DFT results

compound, symmetry, method, result
monoclinic NbCoSr₃O₇, Cm, r2SCAN+U, theoretical density 5.36 g/cm³
monoclinic TbSb₃S₆, P2₁/m, r2SCAN+rVV10, volume 24 Å^3/atom
monoclinic CoCa₂O₄, P2₁/c, r2SCAN+U, nearest-neighbour Co–O distance 1.75 Å; nearest-neighbour Ca–O distance 2.27 Å
monoclinic Zn₂Ag₃Pd₄, C2/m, DFT-r2SCAN, Pd 4d PDOS at E_F (states/eV/Pd atom) 0.22; Ag 4d PDOS at E_F (states/eV/Ag atom) 0.053; Zn 3d PDOS at E_F (states/eV/Zn atom) 0.006
NaCl-type SnSe, -, r2SCAN+rVV10, "optical dielectric constant (real part, 633 nm) 15; absorptive part ε_2 of the complex permittivity for 633 nm light 41"
orthorhombic ReNa₂H₉, Pnma, DFT-r2SCAN, effective mass of electrons along the crystallographic b axis 1.1 m0; a-axis electron effective mass 1.1 m0; electron effective mass along c 3.0 m0
hexagonal Pb₃CdCa₅, P6₃/mcm, DFT-r2SCAN, "optical dielectric constant (real part, 633 nm) 1.5; absorptive part ε_2 of the complex permittivity for 633 nm light 16"
monoclinic MgY₂F₈, C2/m, r2SCAN+SOC, hole-band spin splitting 0.00 meV; k-linear spin-splitting coefficient of the valence band 0.00 eV Å; conduction-electron spin splitting 0.00 meV; conduction-band spin-splitting constant α 0.00 eV Å